Calculated properties

| Crystal | Space group | Case | Theory | Remark | Result |
|---|---|---|---|---|---|
| Y4Ni3Ga | Pmm2 | - | AM05 | - | density of states within about 0.4 eV of the Fermi level 0.798 states/eV per atom |
| Sc₅P₄O | I4 | - | SOGGA | doubtful: it includes the strain energy of another functional's geometry | formation energy -1.75 eV per atom |
| (0 0 1) Pt₃S₂Se₂Te₂ surface | C2/m | 17.4-Å-thick slab | PBEsol | - | work function 5.09 eV |
| H2HgNCl | Pmma | neutral N interstitial, 40-atom cell, from the pure elements | r²SCAN+D3(BJ) | doubtful: it includes the strain energy of another functional's geometry | formation energy 2.37 eV |